- Ru(CH3)F4 on Ru(0001): optB88-vdW//rev-vdW-DF2 (remark: the same calculation in rev-vdW-DF2 missed its lab check; some starts fell apart, so it may be short-lived) E_form using solid Ru and CH4, HF and H2 gases as references 0.06 eV